When single Cs atom on free-standing ML 1H-NbS2 with one empty S column (at the transition state for passing through) is calculated with rev-vdW-DF2, the distortion energy of the sheet is 3.01 eV.
We ran r2SCAN+rVV10 on single Sc atom on free-standing monolayer 1H-MoTe2 with one Te of the top layer substituted by O (at the transition state for passing through) (remark: the highest hop lies on one face, not in the crossing) and found that its distortion energy of the sheet is 2.91 eV.
We ran r2SCAN+rVV10 on single Fe atom on free-standing monolayer 1H-WS2 with one S of the top layer substituted by O (at the transition state for passing through) (remark: the path crosses beside the opening) and found that its distortion energy of the sheet is 3.87 eV.
We ran r2SCAN+rVV10 on Sc single atom on pristine InSe monolayer, free-standing (at the transition state for passing through) and found that its distortion energy of the sheet is 3.73 eV.
We ran r2SCAN+rVV10 on one C atom on free-standing graphene with a divacancy rebuilt as three pentagons and three heptagons (at the transition state for passing through) (remark: bonds of the sheet break open; may not be converged; changing places with one of the sheet's atoms may be far easier) and found that its strain energy of the sheet is 3.73 eV.